Calculated properties

compound  case  method  remark  result
H_i near the SiO2/GaN interface, both polar faces of GaN  a-SiO2/GaN(000-1) (N face) interface 2, 2.4 Å into the a-SiO2, 1 O bonded at q = +1, 1 Ga bonded at q = -1  HISS  one site in one model; its depth differs with its charge; the same calculation in HSE06 missed its lab check  transition level above valence band of GaN (+1/-1) 3.50 eV
interstitial H near the interface of Al2O3 on GaN(0001)  2.0 Å into the amorphous Al2O3 from interface 2, the N face, (000-1), of GaN against Al2O3, bonded to 1 O at charge +1, bonded to 2 Al at charge -1  r2SCAN  one site in one model; its depth differs with its charge; the same calculation in HSE06 missed its lab check  transition level above valence band of GaN (+1/-1) 1.93 eV
N vacancy in the near-interface region of Si3N4 on polar-face GaN  1.2 Å into amorphous Si3N4 from interface 1 (Ga face, (0001), of GaN), site bonded to 1 Ga + 2 Si  HSE06  one site in one model; a metastable level; this method missed its lab check  transition level above valence band of GaN (+3/+2) 1.16 eV; transition level below conduction band of GaN (+3/+2) 2.05 eV; transition level above valence band of amorphous Si3N4 (+3/+2) 0.66 eV; transition level below conduction band of amorphous Si3N4 (+3/+2) 3.78 eV